Formula & Case & Theory & Remark & Adsorption energy E$_{ads}$ (negative = exothermic) [eV] \\
\hline
Si(OEt)4 adsorbed on bare Cu(100) & coverage 0.99 per nm², intact & r²SCAN+rVV10 & this method missed its lab check & -1.52 \\